monoclinic HfO₂ (space group P2₁/c), Zr_{Hf}-Cuᵢ, charge +3, atom: O with 1 Cu at 1.83 Å, 2 Hf at 2.18 to 2.20 Å and 1 Zr at 2.32 Å, 1.8 Å from the defect | r²SCAN | ground-state partial charge on oxygen from Bader analysis -1.17 e | Δq_Bader(O) relative to the pristine bulk 0.13 e